First-principles data

orthorhombic NaLi3Si6 (space group Pnma), p-type conduction
functional: r2SCAN with spin–orbit coupling
remark: The undoped crystal's own electrons and holes change the coefficient by 10 μV/K or more up to 10¹⁸ per cm³ at 300 K, up to 10¹⁹ at 600 K and up to 10²⁰ at 900 K, and the second set's often at heavier doping and lower temperature too. Those values hang on the gap, and on giving electrons and holes the same relaxation time. r2SCAN usually makes a gap too narrow. HSE06 gives these bands a gap of 0.47 eV
thermoelectric power (TEP) at room temperature with doping of 1e+18 per cubic centimetre: 409 μV K⁻¹
thermoelectric power (TEP) at room temperature with doping of 1e+19 per cubic centimetre: 243 μV K⁻¹
thermoelectric power (TEP) at room temperature with doping of 1e+20 per cubic centimetre: 82 μV K⁻¹
thermoelectric power (TEP) at room temperature with doping of 1e+21 per cubic centimetre: 18 μV K⁻¹

monoclinic ZnGa2Te2Se2 (space group C2)
functional: r2SCAN+rVV10 and r2SCAN
remark: signs depend on the cell's orientation
piezo constant e34: 0.00 C/m2
piezo constant e36: 0.03 C/m2

monoclinic Ge4SeS3 (space group Pm), p-type conduction
functional: r2SCAN with spin–orbit coupling
remark: The undoped crystal's own electrons and holes change the coefficient by 10 μV/K or more up to 10¹⁹ per cm³ at 900 K, and the second set's often at heavier doping and lower temperature too. Those values hang on the gap, and on giving electrons and holes the same relaxation time. r2SCAN usually makes a gap too narrow. HSE06 gives these bands a gap of 1.05 eV
maximum PF/τ at room temperature with a Seebeck coefficient of at least 100 μV/K in magnitude: 17 ×10¹⁰ W/(m K² s)

hcp aluminium
functional: r2SCAN meta-GGA
pressure derivative of the highest mode frequency: 7.2 cm-1/GPa
γ_i of the highest-frequency mode: 1.85
lowest Grüneisen parameter among modes from 50 cm-1 upward: 1.8
modulus of volume elasticity: 88 GPa
experiment: Al (Fm-3m): bulk modulus = 70 GPa (approximate)